According to r2SCAN+rVV10, monoclinic Cu₂HgIn₂S₅(010) (Cm, monoclinic) (film 7.9 angstroms in thickness) has an ionization energy of 5.23 eV.
According to r2SCAN+SOC, trigonal AgBa₂ (P3̄m1, trigonal) (remark: doubtful) has a mean Fermi velocity ⟨v_F⟩ of 3.323 10⁵ m/s.
At the MACE-MPA-0 (machine-learned potential) level, the Sc_Zr defect in orthorhombic CuGeZr (Pnma, orthorhombic) (substitution level 1/8) shows an energy of substitution of -0.10 eV.
According to AM05, orthorhombic MgMnZn₆(010) (Amm2, orthorhombic) (film 8.3 angstroms in thickness) has an electron work function of 2.93 eV.
At the r²SCAN level, tetragonal Ba₂Ga₄In₃Zn (P4̄m2, tetragonal) shows an average DOS within approximately ±0.4 eV of the Fermi level of 0.307 states/eV per atom.
At the MS2 level, cubic BaFeLaO₆Sr (F4̄3m, cubic) (remark: not the ground state) shows a net spin moment of 0.30 μB per atom.
According to r²SCAN, P substituting for S in a sheet of CoTeS (1 in 12) has a lattice parameter a of 3.390 angstrom, a thickness between the outermost atoms of 2.831 angstrom, a mean distance between the dopant and its 3 nearest neighbours of 2.168 angstrom and a relative variation of the area per atom of 1.514 %.
According to r2SCAN+SOC, rhombohedral Hf₂InN (R3m, rhombohedral) has an average DOS within approximately ±0.2 eV of the Fermi level of 0.357 states/eV per atom and a mean Fermi velocity ⟨v_F⟩ of 4.946 10⁵ m/s.